compound & case & functional & remark & quadrupole coupling C_Q of ¹¹⁵In [MHz] & field-gradient asymmetry η \\
\hline
InGaZnO$_4$ in the amorphous state & In atom (with a share of the trapped electrons; neighbours O at 2.10, 2.11, 2.23 and 2.36 Å; nearest metal In at 2.70 Å; 1.76 Å from the defect) at an O vacancy (charge 0; the missing O was bonded to 2 In and 1 Zn; nearest metals In at 1.8 Å, In at 1.8 Å, Zn at 2.9 Å, Zn at 3.4 Å and Ga at 3.6 Å) & HSE06 on r2SCAN geometries & such values missed their lab check, which had only other elements; a learned potential made the glass & -342 & 0.80 \\